In$_2$Te$_5$ (diindium pentatelluride) (I4/m), -4.5% (001) biaxial strain
functional: LDA
energy relative to the unstrained cell: 28.55 meV/atom
mean in-plane stress, positive in tension: -3.664 GPa

AlSrNaH$_6$ (F-43m), +1.5% shear, axes [001] and [110]
functional: r2SCAN
energy relative to the unstrained cell: 0.208 meV/atom
shear stress: 0.397 GPa

MgGa2SiN4 (I-42m), +1.5% biaxial strain in the (001) plane
functional: PBEsol
energy relative to the unstrained cell: 3.139 meV/atom
mean in-plane stress, positive in tension: 3.070 GPa

Si$_3$Ge$_2$Sn (I-4m2), uniaxial strain ε = -1.2% along [001]
functional: LDA
energy relative to the unstrained cell: 0.986 meV/atom
uniaxial stress, positive in tension: -1.108 GPa

MgTe (magnesium telluride) (R3m), -1% (0001) biaxial strain
functional: r2SCAN
energy relative to the unstrained cell: 1.431 meV/atom
mean in-plane stress, positive in tension: -0.685 GPa

BaPt2As (I-42d), -3% uniaxial strain along [110]
functional: LDA
energy relative to the unstrained cell: 3.038 meV/atom
uniaxial stress, positive in tension: -1.239 GPa

ordered ZrMoAl$_{0.75}$Ga$_{0.25}$ (Amm2), +1.2% (001) biaxial strain
functional: r2SCAN
remark: doubtful
energy relative to the unstrained cell: 4.862 meV/atom

ordered Cd$_{0.25}$Zn$_{0.75}$Se$_{0.25}$Te$_{0.75}$ (Amm2), +0.5% (010) biaxial strain
functional: r2SCAN
energy relative to the unstrained cell: 0.413 meV/atom
mean in-plane stress, positive in tension: 0.461 GPa

chalcopyrite-type zinc tin antimonide, +1.5% (110) biaxial strain
functional: r2SCAN+SOC
energy relative to the unstrained cell: 4.177 meV/atom
mean in-plane stress, positive in tension: 1.407 GPa

Ru2Ge3 (P-4c2), +3% biaxial strain in the (001) plane, other dimensions held
functional: r2SCAN
energy relative to the unstrained cell: 34.86 meV/atom
mean in-plane stress, positive in tension: 11.36 GPa

TeSe$_2$ (C2), uniaxial strain ε = -0.8% along [010]
functional: optB86b-vdW
remark: doubtful: it relaxed to a cell whose proportions differ from the given one's by over 8%
energy relative to the unstrained cell: 0.173 meV/atom
uniaxial stress, positive in tension: -0.211 GPa

Sc3Se2S (Immm), -1% uniaxial strain along [001]
functional: SevenNet-0 (machine-learned potential)
energy relative to the unstrained cell: 0.369 meV/atom
uniaxial stress, positive in tension: -0.610 GPa

MgBe5S2Te4 (P3m1), +3% uniaxial strain along [0001]
functional: r2SCAN
energy relative to the unstrained cell: 7.702 meV/atom
uniaxial stress, positive in tension: 3.794 GPa

NaCl-type cadmium(II) sulfide, uniaxial strain ε = -1% along [111]
functional: MS-B86bl
energy relative to the unstrained cell: 0.705 meV/atom
uniaxial stress, positive in tension: -0.896 GPa

AlInMgSe$_4$ (I-4), +1% (110) biaxial strain
functional: r2SCAN
energy relative to the unstrained cell: 1.123 meV/atom
mean in-plane stress, positive in tension: 0.655 GPa

ordered GaTe$_{0.125}$Se$_{0.875}$ (P3m1), uniaxial strain ε = -1.5% along [11-20]
functional: rVV10
energy relative to the unstrained cell: 1.441 meV/atom
uniaxial stress, positive in tension: -1.184 GPa

SC16 gallium(III) arsenide, uniaxial strain ε = +1% along [001]
functional: GFN1-xTB (tight binding)
energy relative to the unstrained cell: 0.602 meV/atom
uniaxial stress, positive in tension: 0.844 GPa

Zr3Sc3Ru2Pd4 (I4/mmm), +1.6% biaxial strain in the (110) plane
functional: PBEsol
remark: doubtful
energy relative to the unstrained cell: 6.550 meV/atom

tetragonal zircon BiVO4 (I41/amd), +0.75% biaxial strain in the (001) plane
functional: PBEsol
energy relative to the unstrained cell: 0.907 meV/atom
mean in-plane stress, positive in tension: 1.333 GPa

MnCo2Sn (Fm-3m), +1.5% biaxial strain in the (001) plane
functional: HSE06
remark: doubtful
energy relative to the unstrained cell: 3.903 meV/atom
mean in-plane stress, positive in tension: 2.138 GPa

MgBi2Te4 (R-3m), +1.2% shear strain between [0001] and [1-100]
functional: GFN1-xTB (tight binding)
energy relative to the unstrained cell: 0.226 meV/atom
shear stress: 0.273 GPa

Pb2SeTe (R-3m), +3% biaxial strain in the (0001) plane
functional: PBEsol
energy relative to the unstrained cell: 11.00 meV/atom
mean in-plane stress, positive in tension: 1.858 GPa

AcF$_2$I (P-3m1), uniaxial strain ε = -0.8% along [1-100]
functional: r2SCAN+rVV10
energy relative to the unstrained cell: 0.438 meV/atom
uniaxial stress, positive in tension: -0.738 GPa

AgBS$_2$ (C2/c), -3% (001) biaxial strain
functional: PET-OMat-S+D3(BJ) (machine-learned potential)
energy relative to the unstrained cell: 10.25 meV/atom
mean in-plane stress, positive in tension: -3.050 GPa

ordered GeS$_{0.2}$Se$_{0.2}$Te$_{0.6}$ (Cm), +1% (001) biaxial strain
functional: PBEsol
energy relative to the unstrained cell: 1.099 meV/atom
mean in-plane stress, positive in tension: 0.726 GPa

w-boron nitride (P6$_3$mc), +2.4% [1-100] uniaxial strain, lateral dimensions fixed
functional: GFN1-xTB (tight binding)
energy relative to the unstrained cell: 9.209 meV/atom
uniaxial stress, positive in tension: 20.37 GPa

ordered CuIn$_{0.5}$Ga$_{0.5}$SeTe (C2), -3% (001) biaxial strain
functional: r2SCAN+rVV10
energy relative to the unstrained cell: 15.91 meV/atom
mean in-plane stress, positive in tension: -3.354 GPa

Be$_4$Se$_3$O (P-43m), uniaxial strain ε = +2% along [110]
functional: PET-OMat-S (machine-learned potential)
energy relative to the unstrained cell: 2.831 meV/atom
uniaxial stress, positive in tension: 3.065 GPa

Ba$_3$V$_2$O$_8$ (barium orthovanadate) (R-3m), -1.5% biaxial (0001) strain at constant perpendicular cell length
functional: r2SCAN
energy relative to the unstrained cell: 3.885 meV/atom
mean in-plane stress, positive in tension: -2.706 GPa

B19 VPt (Pmma), +4.5% uniaxial strain along [001]
functional: MEAM (force field)
energy relative to the unstrained cell: 22.97 meV/atom
uniaxial stress, positive in tension: 9.968 GPa

In$_3$N$_2$P (P3m1), +3% [11-20] uniaxial strain, lateral dimensions fixed
functional: SevenNet-0 (machine-learned potential)
energy relative to the unstrained cell: 6.542 meV/atom
uniaxial stress, positive in tension: 3.618 GPa

ordered HgSe$_{0.75}$Te$_{0.25}$ (R3m), +2.4% biaxial (11-20) strain at constant perpendicular cell length
functional: PBEsol
energy relative to the unstrained cell: 11.07 meV/atom
mean in-plane stress, positive in tension: 2.336 GPa